Computed values

[ωB97M(2) with measured sublimation enthalpies] reaction Mo(N(CH3)2)4(g) + 2 N2H4(g) → Mo(s) + 8 HCN(g) + 12 H2(g) (remark: the same calculation in ωB97M-V missed its lab check): enthalpy of reaction at 298 K = 8.26 eV
[CCSD(T) with measured sublimation enthalpies] reaction Ru(EtCp)(dmpd)(g) + 4 CH3CH2OH(g) → Ru(s) + 4 CH3CHO(g) + 7 C2H4(g), dmpd: 2,4-dimethylpentadienyl: enthalpy of reaction at 298 K = 5.40 eV
[ωB97M(2) with measured sublimation enthalpies] reaction 1/2 [RhCl3]2(g) + 3/2 HCHO(g) → Rh(s) + 3/2 CO(g) + 3 HCl(g) (remark: the same calculation in ωB97M-V missed its lab check): enthalpy of reaction at 298 K = -2.28 eV
[CCSD(T) with measured sublimation enthalpies] reaction Ir(CH2CHCHCH2)Cp(g) + N2H4(g) → Ir(s) + 9/2 C2H2(g) + 3 H2(g) + N2(g): enthalpy of reaction at 298 K = 7.13 eV